First-principles data

* 4H-SiC, Sn_C center, 4H polytype, hexagonal (h) C site, neutral, 1e20 defects/cm³: r2SCAN + T-matrix and Boltzmann transport (remark: this method missed its lab check) κL (⊥ c, 300 K) 150 W/(m·K), lattice thermal conductivity along the c axis at 300 K 135 W/(m·K)